Computed values

Q: What does optB88-vdW//rev-vdW-DF2 give for the surface reaction CCHCHCCHC(ads) → CCHCHC(ads) + CHC(ads) on CO-covered Rh(111) (4.0 CO per nm²) (A = 1.01 nm²) (remark: the same calculation in rev-vdW-DF2 missed its lab check on clean surfaces' barriers)?
A: The activation barrier from the adsorbed reactant is 1.42 eV, the reverse activation barrier from the separately adsorbed products is 1.08 eV and the energy of the transition state less that on the clean surface, both relative to the gas is -0.07 eV.